Calculated properties

When NiCu2Zn in P4/mmm, #123 is calculated with DFT (LDA), the lowest optical-branch frequency at the BZ center (negative for an imaginary mode) is 174.7 cm-1.

We ran Stillinger-Weber (force field) on ordered Hg0.5Zn0.5Te in R3m, #160 and found that its lowest optical-branch frequency at the BZ center (negative for an imaginary mode) is 45.28 cm-1.